NaZnSb in P63/mmc by HSEsol => net spin moment 0.00 μB/atom
Sc2RhPb in Fm-3m by PBEsol => net spin moment 0.00 μB/atom
NbSe2 in P-3m1 by r2SCAN+D4 => net spin moment 0.01 μB/atom
Hf3Nb2N4 in R-3m by r²SCAN => net spin moment 0.00 μB/atom